Simulation summary

Al$_{2}$Si(10$\bar{1}$0) surface (P$\bar{3}$m1), t$_{film}$ = 17.2 Å | PW91 | density of states N(E) averaged over approximately E$_{F}$ ± 0.2 eV: 0.395 states/eV per atom
MnFeAl2Sn2 (P-4m2), (001) surface, 17.9 Å film | PBE | density of states N(E) averaged over approximately E$_{F}$ ± 0.2 eV: 0.630 states/eV per atom | electron spin polarization in an energy window around E$_{F}$: -53.24 % | largest local magnetic moment (spin contribution): 2.232 μB
Co2ZrSi2 (I4/mmm), (100) surface, 3.7 Å film | PBEsol | density of states N(E) averaged over approximately E$_{F}$ ± 0.2 eV: 0.896 states/eV per atom
B2 RuTi(110) surface, t$_{film}$ = 12.9 Å | r²SCAN | density of states N(E) averaged over approximately E$_{F}$ ± 0.2 eV: 0.572 states/eV per atom
AuCu3-type MgPd$_{3}$ | PBEsol | density of states N(E) averaged over approximately E$_{F}$ ± 0.2 eV: 0.996 states/eV per atom | average Fermi velocity: 3.560 10⁵ m/s
S$_{6}$Sn$_{2}$V (C2/m), freestanding sheet, number of layers: 1 | LDA | density of states N(E) averaged over approximately E$_{F}$ ± 0.2 eV: 0.432 states/eV per atom | electron spin polarization in an energy window around E$_{F}$: 86.10 % | largest local magnetic moment (spin contribution): 1.140 μB
Li$_{3}$Mg$_{2}$, (110) slab, ~9 Å thick, outermost Li replaced by Cd | PBEsol (remark: doubtful) | density of states N(E) averaged over approximately E$_{F}$ ± 0.2 eV: 0.646 states/eV per atom
hcp Mg (P63/mmc), (10-10) surface, 5.5 Å film | PBEsol | density of states N(E) averaged over approximately E$_{F}$ ± 0.2 eV: 0.519 states/eV per atom